Calculated properties

We ran a mean-field microkinetic model on RPBE//rev-vdW-DF2 (worse than guessing on published processes) on the Rh(C2H4)2(acac)/purge/NH3/purge cycle for thermal ALD of Rh on Rh(211) (doses: 10 Pa for 2 s then 100 Pa for 10 s, with 5 s purges, acac: acetylacetonate) (remark: this model missed its lab check; every site acts as a step edge in the model; the model has no sink for the precursor's carbon, so any that stays limits growth; saturation is unsure, as dense layers rebuild the surface; no growth of Rh; that may be false, as this functional puts deposition too far uphill) and found that its net Rh growth per cycle (300 °C) is 0.021 atoms/nm² and its net Rh growth per cycle (400 °C) is 0.056 atoms/nm². We ran PBEsol ΔSCF on HSE06 geometries on a Ge atom (bonded to 3 O at 1.74 to 1.76 Å and 1 N at 1.84 Å; 1.6 Å into the amorphous GeO2 from the interface) in a stack of nitrided GeO2 on Ge(001) (remark: atoms' shifts narrowly missed their lab check; one small model of the interface; includes this model's interface dipole) and found that its core-level Ge 2p binding-energy shift (relative to the mean line inside the Ge) is 1.62 eV, its initial-state part of the Ge 2p shift (relative to the mean line inside the Ge) is 0.15 eV and its final-state (screening) part of the Ge 2p shift (relative to the mean line inside the Ge) is 1.47 eV. We ran HSE06 on r2SCAN geometries on an O atom (bonded to 2 In, 1 Ga and 1 Zn; 3.35 Å from the defect) at an O vacancy (charge +2; the missing O was bonded to 1 In, 1 Ga and 1 Zn; nearest metals Zn at 2.0 Å, In at 2.3 Å, Ga at 2.5 Å, Zn at 3.1 Å and In at 3.3 Å) in non-crystalline InGaZnO4 formed by cooling at 270 kelvin per picosecond (remark: such values missed their lab check; a learned potential made the glass; the sign means little, as η is near 1) and found that its quadrupole coupling C_Q of ¹⁷O is 1.04 MHz. When a C atom (bonded to 3 H and C; C-C 1.47 Å) of intact adsorbed acetylacetone (enol) on bare α-Al2O3(0001) (coverage 0.73 per nm²) is calculated with HSE06 ΔSCF on r2SCAN+rVV10 geometries (remark: not checked against measurements; at best metastable, as a reacted form is lower), the core-level C 1s binding-energy shift (relative to C bonded to 3 H and C in gaseous Hacac, 1.49 Å from its heavy neighbour) is -0.09 eV. When an isolated slab with 8 metal-atom layers built from bulk ferroelectric Pca21 ZrO2 in the (011) orientation (polar axis c, 1×2 cell, with 1 × (OH⁻ added on the positive face and H⁺ added on the negative face) per 76 Å² cell) is calculated with r2SCAN+rVV10 (remark: not checked against measurements), the polar displacement in the film's middle as a share of the bulk's (along the bulk's direction) is 53 %, the polar displacement of the cations relative to the anions in the film's middle (in-plane magnitude) is 0.091 Å and the polar displacement of the cations relative to the anions in the film's middle (toward the positive face) is 0.131 Å. We ran r2SCAN ΔSCF on an O_i center in cubic Y2O3 [Ia-3] (charge +2, atom: Y with 7 O at 2.15 to 2.72 Å, 2.5 Å from the defect) (remark: such values missed their lab check, which had only other elements) and found that its core-level Y 3d binding-energy shift (relative to the same site in the perfect crystal) is 0.78 eV, its core-level Y 3d binding-energy shift (relative to the mean over Y's sites in the perfect crystal) is 0.86 eV, its initial-state part of the Y 3d shift (relative to the same site in the perfect crystal) is 0.81 eV and its final-state (screening) part of the Y 3d shift (relative to the same site in the perfect crystal) is -0.03 eV. When one Ar atom in amorphous AlN (at one cell's lowest site, centred 1.45 Å from the nearest atom of the undisturbed glass, closest contact Ar to Al 2.47 Å) is calculated with PBE0-D3(BJ) on r2SCAN+rVV10 geometries (remark: not checked against measurements; a learned potential made the glass; bonds of the glass change; counted from a lower form of the glass), the solution energy (from the free gas, negative if bound) is 2.54 eV. We ran harmonic transition-state theory on rev-vdW-DF2 on the dissociation step BOC(CF3)(CHC(CF3)(O))(a) → hfac(a) + B(a) at the (111) face of Cu (hfac: hexafluoroacetylacetonate) (remark: this method missed its lab check on barriers) and found that its log10 of the forward rate constant in s⁻¹ (200 °C) is -7.7, its log10 of the forward rate constant in s⁻¹ (300 °C) is -4.2, its log10 of the forward rate constant in s⁻¹ (400 °C) is -1.7 and its log10 of the backward rate constant in s⁻¹ (300 °C, per site at unit coverages) is 10.3. When a surface Mo atom (bonded to 10 Mo, and to Si of the adsorbate; 0.1 Å above the adsorbate-free surface's top heavy atom) beside the adsorbed product of the step SiH3(NiPr2) → SiH3* + NiPr2* on pristine Mo(110) (coverage 0.89 per nm²) is calculated with r2SCAN on r2SCAN+rVV10 geometries (remark: the product may have lower forms), the Bader charge of Mo (ground state) is 0.09 e and the Bader charge of Mo (with the core hole, counting its charge) is -0.39 e. We ran r2SCAN+rVV10//rev-vdW-DF2 on the reaction cyclo[C(C)CCHCHCH]* → CHCHCHC(C)C* on Ni/Si-terminated NiSi(111) (remark: the same calculation in rev-vdW-DF2 missed its lab check; the surface itself rearranges) and found that its activation barrier from the adsorbed reactant is 1.95 eV. We ran r2SCAN on an additional H atom in a-Ta4N5 (mean over cells, without zero-point energy) (remark: not checked against measurements; a learned potential made the glass) and found that its solution energy at the most stable site (per atom, from H2 gas) is -0.35 eV. When H_i in a-In-Ga-Zn-O (In:Ga:Zn = 3:2:1) (174-atom sample no. 6, Fermi level at the conduction band minimum, against ½H2) is calculated with DD-PBE0 (remark: a learned potential made the glass; not checked against measurements), the formation energy at the most stable site (charge +1) is -0.88 eV, the formation energy at the most stable site (charge -1, counting only the hydride at -1) is 0.46 eV and the formation energy at the most stable site (charge -1, as a hydroxyl beside two trapped electrons) is -0.22 eV.